First-principles data

compound	case	functional	remark	C 1s CLS relative to gas-phase Zr(NEtMe)4 reference (C bonded to 3 H and N, mean over 4 atoms) [eV]
α-cristobalite SiO<sub>2</sub>(101) slab with single (Q3) silanols at a coverage of 4.9 nm⁻²	C atom (in C12H34N4Zr; bonded to 3 H and N; C-N 1.45 Å) of reacted Zr(NEtMe)4 (turned into C12H34N4Zr (with H2 from the slab, on O)), coverage 0.61 per nm²	HSE06 ΔSCF on r2SCAN+rVV10 geometries	not checked against measurements; other products may be lower	1.21